Simulation summary

r2SCAN meta-GGA gives potassium europium titanium oxide (KEuTi<sub>2</sub>O<sub>6</sub>) (space group Cm) a mean atomic volume of 12 A^3/atom.